Calculated properties

We ran SevenNet-0 (machine-learned potential) on Pd8Cu3 (C2/m) (remark: without LO-TO splitting) and found that its highest zone-center phonon frequency is 186 cm-1.